DFT results

According to HSE06, Ag$_{3}$AuCu$_{2}$Sn$_{2}$ (Amm2, #38) has a calculated band gap of 0.00 eV.

At the M06-SX level, IrO$_{4}$Pd (Cmmm, #65) ((001)-plane biaxial strain: +2.25%, cell clamped out of plane) shows a calculated band gap of 0.00 eV.